Computed values

crystal, case, method, remark, "σ_11 for bulk material strained to match the film (axis 1 along the 5.37 Å in-plane cell edge, tension positive) [GPa]", in-plane stress perpendicular to the 5.37 Å cell edge in the bulk crystal at the same strain (tensile positive) [GPa], magnitude of the in-plane shearing stress parallel to the cell's 5.37 Å side in a bulk crystal under identical strain [GPa], "surface stress σ_s parallel to the 5.37 Å side of the cell (+ tensile, − compressive) [N/m]", surface stress component perpendicular to the 5.37 Å axis (positive in tension) [N/m], unsigned shear surface stress along the cell's 5.37 Å side [N/m]
"slab model of the monoclinic Hf₀.₅Zr₀.₅O₂ (100) surface (P21/c, free-standing, 6 cation layers)", "Hf and Zr in alternate planes, at +3% biaxial strain, bare", r2SCAN+rVV10, not checked against measurements, 12.17, 9.97, 0.01, -0.66, -0.13, 0.00